First-principles data

K2Na2H4SeS3 (space group #8), [100], [010] shear strain component = +6.75% by LDA → harmonic average of the effective mass of holes over crystal directions 0.870 m₀
Cd2InSbO2 (space group #139), under 5 GPa pressure by GGA-PBEsol → calculated bandgap energy 0.00 eV
TaNbP2 (space group #44) by SevenNet-0+D3(BJ) (machine-learned potential) (remark: without LO-TO splitting) → highest-frequency Γ mode without LO–TO splitting 340 cm⁻¹
Co4HfNbSi4 (space group #65), (010) in-plane biaxial strain of +1.6% by PBE+SOC → electronic density of states near the Fermi level (within about 0.2 eV) 0.588 states/eV per atom
ZrSi5N8 (space group #166) by SevenNet-l3i5+D3(BJ) (machine-learned potential) → volume 9.2 Å³/atom
WMoS2Te2 (space group #187), [11-20], [0001] shear strain component = +1.5% by LDA → strain energy 0.379 meV/atom, shear stress σs 0.392 GPa
BaSrTiNbO6 (space group #216) by GGA-PBEsol → electronic density of states near the Fermi level (within about 0.2 eV) 0.199 states/eV per atom
Ru2IrNi (space group #10), under 10 GPa pressure by GGA-PBEsol → distance from Ni to its farthest first-shell neighbor 2.629 Å, volume change -2.832 %
La5In3 (space group #193) by r²SCAN → lowest Γ-point phonon frequency excluding acoustic modes (imaginary reported as negative) -44.36 cm⁻¹
Co2GeSi (space group #4) by PBE0 (remark: doubtful: the step to a band edge, which was taken from another method's bands, may not hold here) → calculated bandgap energy 0.69 eV
Sc3InN4 (space group #12), ordered C2/m structure with 46% unlike-atom pairs by r²SCAN → formation energy per atom -1.62 eV per atom
Cu2InGaO4 (space group P-3m1) by GGA-PBE → GH 42.11 GPa, modulus of elasticity (Hill average) 114.2 GPa, elastic modulus C11 173.0 GPa, elastic modulus C12 78.14 GPa, elastic modulus C13 98.87 GPa
HfCoSn (space group #190) by GGA-PBE → formation energy per atom -0.43 eV per atom
Se5S (space group #5) by PBE+rVV10L → calculated bandgap energy 0.66 eV
Hf4AuAgAl6 (space group #12) by GGA-PBE (remark: doubtful: the average over energy may be far from the value at the Fermi level itself, and can even change the other way) → electronic density of states near the Fermi level (within about 0.4 eV) 0.647 states/eV per atom
Ti3VO8 (space group #71), +0.5% [010] uniaxial strain by GGA-PBE → distance from O to its farthest first-shell neighbor 2.009 Å, average transverse strain -0.062 %